According to r²SCAN+rVV10, P42/mnm IrO2(100) on P4/mmm NbIr(100) has an interfacial work of separation of 5.17 J/m2, a shortest nearest-neighbour distance across the interface of 1.93 Å and an interfacial contact potential of 2.48 eV.
At the r²SCAN+rVV10 level, the YOF(01-12)/Fe(110) interface (remark: this method missed its lab check) shows an out-of-plane static permittivity of the film's bulk crystal of 12.1 and a clamped-ion bulk permittivity of the film material in the film thickness direction of 3.31.
At the r²SCAN+rVV10 with HSE06 band edges level, the InP(100)/BaGeO3(001) heterointerface shows a hole barrier from InP into BaGeO3 of 3.01 eV and an electron barrier from BaGeO3 into InP of -1.12 eV.
According to r2SCAN, MoNi/a-Al2O3 (remark: a learned potential made the glass; this method failed a lab check: effective work function on HfO₂) has an effective gate work function φ_m,eff of 4.348 eV.
According to r2SCAN, Pt2Te3 on a GaN(000-1) substrate has a specific interface energy γ_i of 1.94 J/m2.
According to r²SCAN+rVV10 with HSE06 band edges, the ZnGeP2(101)/ZnGeAs2(101) heterointerface, coincidence cell 2 (remark: not checked against measurements) has a hole barrier from ZnGeP2 into ZnGeAs2 of -0.54 eV and an electron barrier from ZnGeAs2 into ZnGeP2 of 0.30 eV.
According to r²SCAN+rVV10, the Ti3Al(0001)/hexagonal C(0001) interface has an interfacial work of separation of 1.59 J/m2, a shortest nearest-neighbour distance across the interface of 2.20 Å and an interfacial contact potential of 0.07 eV.
At the r²SCAN+rVV10 level, the V6Si5(010)/Na2HgO2(001) interface shows a shortest nearest-neighbour distance across the interface of 1.66 Å and an interface dipole potential of 0.66 eV.